Formula	System	Theory	Remark	Result
gaseous 2,3-dimethyl-1,3-butadiene (dmbd)	C atom (bonded to 3 C; one of 2 alike), isolated molecule	r2SCAN on r2SCAN+rVV10 geometries	-	C Bader charge (ground state) 0.00 e; Q_Bader of C (final state, incl. core-hole charge) -1.20 e
clean AlN(10-10)	C atom (bonded to 3 H and Al; one of 2 alike) of intact adsorbed AlMe3, adsorbed at an areal density of 1.08/nm²	r2SCAN on r2SCAN+rVV10 geometries	at best metastable, as a reacted form is lower	C Bader charge (ground state) -0.72 e; Q_Bader of C (final state, incl. core-hole charge) -1.38 e; screening electrons gained by the adsorbate with the core hole (Bader count, which overstates charge transfer) 0.11; spread of the C 1s initial-state shifts across like atoms (highest minus lowest) 0.11 eV